{"formula": "V3Sn(100) on top of ScNbO4(010)", "xc": "r2SCAN+rVV10", "remark": "this method failed a lab check: work of separation", "work of separation [J/m²]": 2.18}